Calculated properties

Calculations on TiV5 [P-3m1] with GGA-PBEsol yield a bulk modulus B of 177 GPa.

Calculations on monoclinic Co2SbAsS2 [P2_1] (+3% uniaxial strain along [001]) with HISS yield a calculated lowest direct bandgap of 2.123 eV, a strain energy of 12.25 meV/atom and a uniaxial stress (tension positive) of 8.272 GPa.

Calculations on tetragonal HfPd6Cd [P4/mmm] with PET-OMat-S (machine-learned potential) (remark: without LO-TO splitting) yield a maximum zone-center phonon frequency (no LO-TO splitting) of 187 1/cm.

Calculations on tetragonal V5S4 [I4/m] with PBEsol+DMFT yield a maximum long-time d-shell magnetic moment in the paramagnetic phase of 0.256 Bohr magnetons, a maximum short-time (τ = 0) d-shell moment of 1.858 Bohr magnetons and a quasiparticle mass enhancement of 1.311.

Calculations on tetragonal Y2AlGaO4S2 [I4mm] with BEEF-vdW yield a CBM effective mass of 0.30 m_e.

With r²SCAN, we obtain for KNaMg2P2 [P4mm] a lattice parameter along the a axis of 4.373 Å, a unit-cell parameter c of 7.277 Å, a crystal density of 2.060 g cm⁻³ and a ⟨dNN⟩ of 2.813 Å.

With HSE, we obtain for monoclinic Ca4YScS6 [C2/m] (on the lattice of Ca4YScSe6) an electronic density of states near the Fermi level (within about 0.4 eV) of 0.343 states/eV per atom.

Calculations on orthorhombic Ca2SnO4 [Pbam] (at 3 GPa) with vdW-DF3-opt1 yield a calculated bandgap energy of 2.9 eV. Experiment gives Ca2SnO4 (Pbam) at ambient pressure a band gap of 5.05 eV.

With GW (G0W0@HSE06), we obtain for K2SO3 [P-3m1] a calculated bandgap energy of 8.3 eV.

With PET-OMAD-S (machine-learned potential), we obtain for rhombohedral Al5P2As2Bi [R3m] (-1.5% biaxial strain in the (0001) plane, other dimensions held) a strain energy of 5.298 meV/atom and an average in-plane stress (σxx + σyy)/2 (tensile > 0) of -2.523 GPa.

Calculations on Ga2Al2B2Sb5P [C2] with evGW@r2SCAN yield a calculated bandgap energy of 0.5 eV.

With PET-OMAD-S (machine-learned potential), we obtain for tetragonal SnCSi6 [P-42m] an arithmetic mean of the Voigt and Reuss shear moduli of 43.12 GPa, an isotropic Young's modulus in the Voigt–Reuss–Hill (VRH) scheme of 112.3 GPa, a second-order elastic constant C11 of 141.1 GPa, a second-order elastic constant C12 of 72.88 GPa, a second-order elastic constant C13 of 73.74 GPa and a second-order elastic constant C33 of 131.6 GPa.

Calculations on trigonal In2GaPBi2 [P3m1] with GGA-PBEsol yield a V/N of 31 Å³ per atom.

With r²SCAN, we obtain for trigonal Al3PAsSb [P3m1] (+0.8% biaxial strain in the (11-20) plane) a (11-20) out-of-plane strain of -0.450 %.

Calculations on tetragonal LiPtH [P4/mmm] with PET-OMat-S (machine-learned potential) yield a V/N of 10 Å³ per atom.

Calculations on tetragonal Sc2RhPt [P4/mmm] with MACE-MPA-0 (machine-learned potential) yield a lowest zone-center optical phonon frequency (negative if imaginary) of 91.73 1/cm.

Calculations on trigonal Sn3GeS2Se6 [P3m1] (+1.6% biaxial strain in the (0001) plane, other dimensions held) with rVV10 (remark: without LO-TO splitting) yield a maximum zone-center phonon frequency (no LO-TO splitting) of 284 1/cm.

Calculations on B3 BeS with r²SCAN yield a V/N of 14 Å³ per atom.

Calculations on trigonal LiCdBiF6 [P3] with r²SCAN (remark: without LO-TO splitting) yield a maximum zone-center phonon frequency (no LO-TO splitting) of 426 1/cm.

With rev-vdW-DF2, we obtain for cubic Ta2NbPt [Fm-3m] a lowest zone-center optical phonon frequency (negative if imaginary) of 118.9 1/cm.

With LDA (VWN), we obtain for orthorhombic ScGe2 [Cmcm] (+2% biaxial strain in the (001) plane) an electronic density of states near the Fermi level (within about 0.2 eV) of 0.447 states/eV per atom.

With HSE, we obtain for orthorhombic Cs2PdBr3Cl [Amm2] a V/N of 43 Å³ per atom.

Calculations on tetragonal ScGaAlN3 [I4mm] (at 16 GPa) with DD-RSH-CAM yield a calculated bandgap energy of 2.0 eV.

Calculations on orthorhombic ordered Cs0.5Rb0.5S [Imm2] with GGA-PBEsol (remark: without LO-TO splitting) yield a maximum zone-center phonon frequency (no LO-TO splitting) of 483 1/cm.